Computed values

Formula  System  Theory  Bond length Bi–O(phosphoryl) [angstrom]  Distance from Bi to the nearest coordinated water oxygen [angstrom]  Longest Bi–O(H2O) bond [angstrom]
[Bi(C2H7O7P2)(H2O)7]²⁺(aq)  dodecahedral, singlet, ligand bound by 1 phosphoryl O, protonated at alcohol O and phosphoryl O ×3; ligand, in any protonation state: 1-hydroxyethane-1,1-diphosphonate  B3LYP-D4/C-PCM with no outer waters  2.342  2.478  2.604